Calculated properties

compound; space group; case; theory; remark; result; lab value
Sb2TeSe; R-3m; -; GGA-PBEsol; doubtful; average band velocity magnitude at EF 10.45 10⁵ m/s; -
thorium disilicide; No. 225; -; r²SCAN; doubtful; average band velocity magnitude at EF 7.441 10⁵ m/s; -
L11 CuNi; -; -; LDA; -; average band velocity magnitude at EF 3.653 10⁵ m/s; -
AsTe; P63/mmc; started as wurtzite; LDA; -; average band velocity magnitude at EF 5.564 10⁵ m/s; -
AuInTe2; No. 156; -; GGA-PBE; doubtful; average band velocity magnitude at EF 3.412 10⁵ m/s; -
cadmium(II) telluride; No. 194; -; LDA; -; "average band velocity magnitude at EF 5.103 10⁵ m/s; Hill shear modulus 15.23 GPa; VRH-averaged elastic modulus E 42.33 GPa; E − EWZ 80.35 meV per atom; isotropic Poisson ratio (VRH) 0.390; longitudinal wave speed cL in a polycrystal 3.365 km s⁻¹"; "CdTe (F-43m): shear modulus 14.2 GPa, Young's modulus 37.3 GPa; CdTe (zincblende, F-43m): Poisson's ratio 0.41, longitudinal speed of sound 3.4 km/s (300 K)"
TlGaBi2; P4/mmm; -; optB86b-vdW; doubtful; average band velocity magnitude at EF 6.328 10⁵ m/s; -
MoNbW; No. 156; -3% equibiaxial strain in (0001), other strain components zero; SCAN; -; "average band velocity magnitude at EF 8.367 10⁵ m/s; energy difference ΔE with respect to the unstrained lattice 57.27 meV per atom; mean in-plane normal stress in the tension-positive convention -20.23 GPa"; -
NSn2Te; No. 25; -; LDA; doubtful; average band velocity magnitude at EF 6.916 10⁵ m/s; -
CuZr; No. 221; biaxial ε∥ = -2%, (111) plane; r²SCAN; -; average band velocity magnitude at EF 3.010 10⁵ m/s; -
AuGaO2; P4/mmm; -; vdW-DF2; -; average band velocity magnitude at EF 1.946 10⁵ m/s; -
PdTi; No. 166; -; optB88-vdW; -; "average band velocity magnitude at EF 3.116 10⁵ m/s; total energy with respect to the CsCl structure type 106.1 meV per atom"; -
niobium monophosphide; No. 194; relaxed from the NiAs structure type; revPBE; doubtful; average band velocity magnitude at EF 2.943 10⁵ m/s; -
manganous sulfide; No. 194; at 9 GPa; GGA-PBE; doubtful; average band velocity magnitude at EF 2.640 10⁵ m/s; -
NbRu; P4/mmm; -; GGA-PBEsol; -; average band velocity magnitude at EF 4.659 10⁵ m/s; -
ordered Cs0.25K0.75; No. 225; -; PBE+D4; doubtful; average band velocity magnitude at EF 5.201 10⁵ m/s; -
CuInSn; No. 107; -; GGA-PBE; doubtful; average band velocity magnitude at EF 10.30 10⁵ m/s; -
SnTa2Zn; No. 47; +1.6% equibiaxial strain in (001), other strain components zero; LDA; doubtful; average band velocity magnitude at EF 4.289 10⁵ m/s; -
Mn2CoNi; P4/mmm; -; GGA-PBEsol; doubtful; average band velocity magnitude at EF 2.557 10⁵ m/s; -
europium monotelluride; No. 225; uniaxially strained by -1% along [111]; GGA-PBEsol; -; "average band velocity magnitude at EF 1.570 10⁵ m/s; max. atomic spin moment ms 6.597 μB; energy difference ΔE with respect to the unstrained lattice 0.513 meV per atom; applied uniaxial stress (σ > 0 for tension) -0.416 GPa"; unstrained EuTe (NaCl type, Fm-3m): ordered moment 6.94 μB (for Eu, extrapolated to 0 K)
Cu3Pt; Pm-3m; -; PBE+SOC; doubtful; average band velocity magnitude at EF 4.979 10⁵ m/s; -
In3Lu; No. 221; -; r2SCAN+D3(BJ); -; "average band velocity magnitude at EF 7.445 10⁵ m/s; Hill shear modulus 29.29 GPa; VRH-averaged elastic modulus E 76.33 GPa; elastic modulus C11 105.8 GPa; elastic modulus C12 44.09 GPa; elastic modulus C44 28.29 GPa"; -
face-centered cubic elemental magnesium; -; -; GGA-PBEsol; doubtful; "average band velocity magnitude at EF 11.38 10⁵ m/s; energy per atom referenced to the P63/mmc structure -2.35 meV per atom"; -
AuInSe2; No. 156; -; revPBE; doubtful; average band velocity magnitude at EF 3.772 10⁵ m/s; -